{"formula": "aluminum arsenide (AlAs)", "sg": "F-43m", "case": "under uniaxial tension along [111], all other stress components relaxed", "xc": "r2SCAN meta-GGA", "shortest Al–As bond length at peak stress among bonds present in the unstrained crystal [angstrom]": 2.47, "longest Al-As distance at maximum stress among pairs that are neighbours in the undeformed lattice [angstrom]": 2.88}